Calculated properties

[HSE06 hybrid DFT] theta-alumina, vacancy on the Al sublattice (V_{Al}), charge -1, spin 1, on the Al site with 4 O at a mean 1.77 Å, about C2h symmetry, nucleus: Al with 6 O at 1.89 to 1.96 Å, part of the defect, 3.61 Å from the atom with the most spin (remark: the isotropic part lacks core polarization): isotropic ²⁷Al hyperfine coupling a = -0.57 MHz, axial ²⁷Al hyperfine coupling b (A∥ = a + 2b) = 0.41 MHz
[RPBE] diffusion of the Si self-interstitial along the coincidence interface of tetragonal MoSi2(110) with Ti(0001), heterointerface cell of 4:9 surface cells at 0.1°, Ti lattice strained to fit by 2.8% and 2.5% (remark: the same calculation in r2SCAN missed its lab check; an idealized interface; metastable, as the host can rebuild around the defect; the defect probably lies lower away from the interface): migration barrier (along [-111]) = 0.95 eV, migration barrier (in the plane, perpendicular to [-111]) = 0.95 eV, migration barrier in the easiest direction minus the bulk's = 0.57 eV, migration barrier in the easiest direction minus the bulk's, plus the segregation energy = -4.02 eV
[HSE06 on r2SCAN geometries] W-substituted β-Ga2O3 (C2/m, W on Ga sites, W/(W+Ga) = 8.33 at.%, 3.2×10²¹ cm⁻³), neutral dopants periodically arranged on Cs sites with 6-fold oxygen coordination, undoped lattice constants from r2SCAN, SOC omitted (remark: not checked against measurements): share of the conduction band edge on W = 4.7 %, spin splitting of the conduction band edge (minority minus majority) = 0.017 eV
[rev-vdW-DF2] gaseous Ga2(OSiMe3)2Cl4, from the crystal with space group P21/c, 2 formula units per primitive cell, hypothetical packing copied from the Al analogue: dipole moment = 0.00 D, lowest harmonic wavenumber = 18 cm-1, mean Ga-Cl bond length = 2.142 Å, mean Ga-O bond length = 1.922 Å, mean bridged Ga-Ga distance = 2.878 Å
[ωB97M-V//ωB97X-D3(BJ)] electron-induced heterolytic dissociation CoI(CO) → CoI⁻ + CO⁺ in the gas phase (remark: not checked against measurements; a ground state's spin is unsure): thermochemical threshold energy at 0 K = 14.31 eV
[r2SCAN-D4/SMD//B3LYP-D4 with 12 explicit outer waters] displacement of H2O from [Co(NH3)3(H2O)3]³⁺ by NH3 to form [Co(NH3)4(H2O)2]³⁺ in aqueous solution (remark: the same calculation in ωB97M-V/SMD missed its lab check; the method's mean absolute error on like measurements is 1.9 log units; a species may have a lower form): log10 of the binding constant at 25 °C = 6.8
[r2SCAN+rVV10] a-Si4O5N2, reaction Si-O + NH3 → Si-NH2 + H-O of one molecule with one Si-O bond, before reaction, with the molecule sitting by one 1.61 Å bond taken as typical, where the attacked silicon bonds to 3 O and 1 N and the departing oxygen bridges 2 Si at 131° (remark: a learned potential made the glass): distance from the attacked Si to the leaving O = 1.65 Å, distance from the attacked Si to the molecule's N = 1.86 Å, distance from the molecule's N to the transferred H = 1.02 Å, distance from the leaving O to the transferred H = 2.69 Å
[ωB97M-V//ωB97X-D3(BJ)] the gas-phase dissociative electron attachment e⁻ + IrCl(CO) → Ir(CO)⁻ + Cl (remark: not checked against measurements; unsure, as CCSD(T) disagrees; includes a large, rough spin-orbit shift): thermochemical threshold energy at 0 K = 2.61 eV
[HISS] V_O with added S near the a-Al2O3/a-InGaZnO4 interface, 6.4 Å into the a-InGaZnO4 from interface 1 (remark: one site in one model; the defect moves or rebonds away from this site; a lower structure may be missing; its depth differs with its charge; not checked against measurements): passivation reaction energy (negative if exothermic) exchanging atoms with orthorhombic S8 (Fermi level at mid-gap of amorphous InGaZnO4) = 1.06 eV, passivation reaction energy (negative if exothermic) from H2S, releasing H2 (Fermi level at mid-gap of amorphous InGaZnO4) = 1.56 eV
[HSE06 hybrid DFT] 2H-tungsten disulfide in P6_3/mmc, Cl incorporated on the S sublattice next to N incorporated on the S sublattice (Cl_{S}–N_{S}), 2H polytype, lattice parameters from experiment, C3v defect in the 0 charge state: mean distance from N to 3 W neighbours (for the defect's N) = 1.991 Å
[LAK ΔSCF on r2SCAN geometries] amorphous mixed oxide of indium, gallium and zinc in the atomic proportions 1:2:1, O atom (neighbours Ga at 1.87 Å (which has 5 O), Zn at 1.97 Å (3 O), Zn at 2.04 Å (4 O), In at 2.40 Å (6 O); 2.4 Å from the defect) at an O vacancy (charge 0; the missing O was bonded to 1 Ga and 3 Zn; nearest metals Zn at 1.5 Å, Zn at 1.6 Å, Zn at 1.6 Å, Ga at 2.7 Å and In at 3.5 Å) (remark: not checked against measurements; a learned potential made the glass): core-level O 1s binding-energy shift (relative to its element's mean in the defect-free film) = -0.57 eV
[scalar-relativistic r2SCAN] single gas-phase pair of neutral Rh and Ta atoms, energetically most favorable electronic state identified: energy of the next electron configuration found above the lowest (1.4 Å apart) = 0.19 eV, energy of the next electron configuration found above the lowest (1.5 Å apart) = 0.76 eV, energy of the next electron configuration found above the lowest (1.6 Å apart) = 0.66 eV, energy of the next electron configuration found above the lowest (1.8 Å apart) = 0.16 eV, energy of the next electron configuration found above the lowest (2 Å apart) = 0.12 eV
[RPBE//rev-vdW-DF2] Mo(CH3NCH2)(N(CH3)2)3 adsorbed on Mo(110) precovered with 9.1 C per nm², 1.75 nm² of surface per periodic cell (remark: the same calculation in rev-vdW-DF2 missed its lab check on clean surfaces; the surface itself rearranges; the layer has a lower arrangement that the search missed; may include a further rebuilding of the surface): formation energy (against Mo(s), CH4(g), NH3(g) and H2(g)) = 9.39 eV, change in adsorption energy from the clean surface (positive if weaker) = -0.53 eV
[optB88-vdW//rev-vdW-DF2] Ir(CH2CHCH2)2 adsorbed on Al/Ir-terminated IrAl(110) (remark: the same calculation in rev-vdW-DF2 missed its lab check; a bond is so stretched that an adsorbate may be little more than its pieces; some starts fell apart, so it may be short-lived): formation energy (against Ir(s), CH4(g) and H2(g)) = 5.36 eV
[ωB97M(2)//PBE0-D3(BJ)] gas-phase reaction Cu(iPr-amd) → CuH + CH3CH(CH3)NC(CH3)NC(CH3)CH3, iPr-amd: N,N'-diisopropylacetamidinate (remark: the same calculation in ωB97M-V missed its lab check on main-group barriers; the saddle lies below the separated products): activation enthalpy at 298 K (one step) = 55.1 kJ/mol
[r2SCAN+rVV10] w-Al0.67Sc0.33N:Y with Y at 8.33% of cation sites, (0001) film, 0% epitaxial strain, one Al28Sc16Y4N48 SQS supercell: effective coordination number of N = 3.7, mean bond length of N = 1.970 Å